Computed values

According to HSE06 on r²SCAN geometries, an O atom (bonded to 1 In, 1 Ga and 1 Zn; 3.71 Å from the defect) at interstitial H (charge +1; as a hydroxyl; nearest metals Ga at 2.4 Å, Zn at 2.5 Å, Zn at 2.7 Å, Zn at 2.8 Å and Ga at 3.0 Å) in amorphous InGaZnO4 (a-InGaZnO4) (remark: such values missed their lab check; a learned potential made the glass) has a ¹⁷O quadrupolar coupling constant C_Q of 5.80 MHz. At the HSE06 on r²SCAN geometries level, an O atom (bonded to 4 In; 3.00 Å from the defect) at interstitial H (charge -1; as a hydroxyl; nearest metals In at 2.4 Å, In at 2.5 Å, In at 2.6 Å, In at 2.9 Å and In at 3.1 Å) in amorphous In-Ga-Zn-O (In:Ga:Zn = 10:1:1) (remark: such values missed their lab check; a learned potential made the glass; it may ionize in a larger cell; metals trap two of the electrons, and in HSE06 such forms are almost never as stable as charge +1) shows a ¹⁷O quadrupolar coupling constant C_Q of 2.76 MHz.